DFT results

crystal	system	method	remark	initial-state O 1s binding-energy shift (relative to its element's mean in the defect-free film) [eV]	initial-state O 1s binding-energy shift (relative to the same atom without the defect) [eV]
InGaZnO$_4$ with an amorphous structure	O atom (bonded to 1 In and 3 Zn; 3.88 Å from the defect) at an O vacancy (charge +2; the missing O was bonded to 1 In, 1 Ga and 1 Zn; nearest metals Ga at 2.1 Å, Zn at 2.1 Å, In at 2.5 Å, Ga at 3.0 Å and Zn at 3.4 Å)	r²SCAN	not checked against measurements; a learned potential made the glass; without the cell's charged background, about 0.2 eV higher per unit of positive charge; with the core hole its sign may differ	0.43	0.32